DFT results

Calculations on the Fe<sub>8</sub>Co<sub>2</sub>Ga (102) surface (No. 12) with r²SCAN yield a γ<sub>surf</sub> of 2.39 J m-2.